| formula | space group | theory | remark | result |
|---|---|---|---|---|
| NiF$_3$ | C2/m | r2SCAN+U+rVV10 | - | intralayer electron effective mass 5.8 m0; n-type DOS effective mass 8.3 m0; effective density of states at the conduction band edge at 300 K 6e+20 cm⁻³; energy offset of the next same-spin conduction band 0.28 eV; effective mass of holes 17 m0; m$_h$* (∥ layers) 25 m0 |
| Rb3K2InI6 | C2/m | HSE | - | theoretical direct band gap 3.72 eV; theoretical band gap with SOC 3.62 eV; theoretical smallest direct gap including spin–orbit coupling (SOC) 3.62 eV |
| YScInAl | F$\bar{4}$3m | r²SCAN | - | Drude plasma frequency 3.40 eV; RMS Fermi velocity 4.91 ×10⁵ m/s; ρ$_0$ × λ 24.0 ×10⁻¹⁶ Ω m² |
| CaAc2TlN | #123 | r2SCAN+rVV10 | - | imaginary dielectric function ε$_2$ (interband only) at 3 eV 12; imaginary dielectric function ε$_2$ (interband only) at 5 eV 5.4 |
| orthorhombic VPO$_4$ | Cmcm | GW (G₀W₀@r2SCAN) | - | theoretical energy gap 2.8 eV |
| Y$_5$AuZn$_4$ | P4/mmm | r²SCAN | - | volume-normalized absorption cross section of a small nanosphere in water (400–700 nm) 18 μm²/μm³; volume-normalized absorption cross section of a small nanosphere in water (700–1350 nm) 7.2 μm²/μm³ |
| InSnF6 | Fm-3m | r²SCAN | - | imaginary dielectric function ε$_2$ (interband only) at 3 eV 0.44; imaginary dielectric function ε$_2$ (interband only) at 5 eV 0.14 |
| BaCo$_2$(AsO$_4$)$_2$ | R$\bar{3}$ | r2SCAN+U | - | theoretical energy gap 3.0 eV |
| Heusler Ni$_2$MnAl | - | r²SCAN | - | mean atoms-in-molecules (AIM) charge on Ni -1.17 e; mean atoms-in-molecules (AIM) charge on Mn 0.58 e; mean atoms-in-molecules (AIM) charge on Al 1.76 e |
| Sr$_3$Ru$_2$O$_9$ | P$\bar{1}$ | r²SCAN | - | Pugh's ratio B/G 1.86; compressional wave velocity 4.01 km s⁻¹; shear-wave speed c$_s$ 2.24 km s⁻¹; average sound velocity 2.49 km s⁻¹; Debye temperature T$_D$ 309 K; minimum lattice contribution to the thermal conductivity 0.82 W m⁻¹ K⁻¹ |
| CaAg$_2$ZnIn | Imm2 | r²SCAN | - | In 5p orbital occupancy per atom 2.9; band center ε_5p − E$_F$ of occupied In states -2.62 eV |
| Nb$_5$W$_4$Fe | P4/mmm | r²SCAN | - | net magnetization 0.0 μB per atom |
| Ra$_2$CdNpO$_6$ | Fm$\bar{3}$m | r2SCAN+U | - | O 2p orbital occupancy per atom 4.9; mean energy of the filled oxygen 2p states measured from the valence band edge -2.04 eV |
| CsCrP2Se4S3 | C2 | r2SCAN+rVV10 shifted to the HSE06 gap | - | refractive index in the long-wavelength limit 2.41; electronic contribution to the dielectric constant 5.80; refractive index at a wavelength of 589 nm 2.60; zero-frequency electronic birefringence Δn(0) 0.196; birefringence at 589 nm 0.283; optical absorption edge at 1 μm⁻¹ (direct transitions only) 2.75 eV |
| NaNdSe$_2$ | R$\bar{3}$m | r2SCAN+rVV10 | - | elastic stiffness constant C$_{11}$ 91.4 GPa; elastic stiffness constant C$_{12}$ 24.7 GPa; elastic stiffness constant C$_{13}$ 22.8 GPa; elastic stiffness constant C$_{33}$ 55.5 GPa; elastic stiffness constant C$_{44}$ 24.2 GPa; elastic stiffness constant C$_{14}$ 5.2 GPa |
| TiTaNbW | F$\bar{4}$3m | r²SCAN | - | 450 nm reflectance 49 %; 550 nm reflectance 48 %; 633 nm reflectance 49 %; 650 nm reflectance 50 % |
| CsYbGeS$_3$ | Cmcm | r2SCAN+rVV10 | - | magnetization 0.011 T; spin polarization ratio at the Fermi level -89 % |
| KFe2Mo2O10H3 | C2/m | r2SCAN+U shifted to the HSE06 gap | - | refractive index in the long-wavelength limit 1.96; electronic contribution to the dielectric constant 3.85; refractive index at a wavelength of 589 nm 2.03; zero-frequency electronic birefringence Δn(0) 0.104; birefringence at 589 nm 0.120; optical absorption edge at 1 μm⁻¹ (direct transitions only) 2.83 eV |
| Gd2ZrO5 | Cmcm | r²SCAN | - | Gd 5d orbital occupancy per atom 1.2; mean energy of the filled gadolinium 5d states measured from the valence band edge -2.24 eV; Gd 4f orbital occupancy per atom 7.1; mean energy of the filled gadolinium 4f states measured from the valence band edge -1.86 eV; Zr 4d orbital occupancy per atom 1.7; mean energy of the filled zirconium 4d states measured from the valence band edge -2.69 eV |
| IrTe$_8$I$_5$ | P$\bar{1}$ | r2SCAN + spin-orbit coupling | - | valence-band spin splitting Δ$_v$ 0.00 meV; k-linear spin-splitting coefficient of the valence band 0.00 eV Å; SOC-induced conduction-band spin splitting 0.00 meV; conduction-band spin-splitting constant α 0.00 eV Å |
| BaYPdSe$_3$ | P2$_1$/m | HSE | - | theoretical energy gap 0.0 eV |
| Ba2PtCu | P21/m | r²SCAN | - | unscreened free-carrier plasma energy ħω_p 3.23 eV; minimum Drude plasma frequency over polarization directions 2.68 eV; lowest volume plasmon energy E$_p$ 6.38 eV; −ε$_1$/ε$_2$ at 633 nm 0.08; total solar absorptance of an opaque surface 53 %; luminous transmittance of a 10 nm thick film 42 % |
| La$_2$Nb$_2$N$_5$ | C2/m | r²SCAN | metallic, and in good metals electrons carry most of the heat | Pugh's ratio B/G 1.83; compressional wave velocity 5.99 km s⁻¹; shear-wave speed c$_s$ 3.37 km s⁻¹; average sound velocity 3.75 km s⁻¹; Debye temperature T$_D$ 456 K; minimum lattice contribution to the thermal conductivity 1.2 W m⁻¹ K⁻¹ |
| LiBaGdO$_3$ | Cmcm | r²SCAN | - | n-type DOS effective mass 0.67 m0; effective density of states at the conduction band edge at 300 K 1.4e+19 cm⁻³; energy offset of the next same-spin conduction band 0.69 eV; effective mass of holes 3.2 m0; m$_{dh}$* 5.5 m0; effective valence band density of states (300 K) 3.2e+20 cm⁻³ |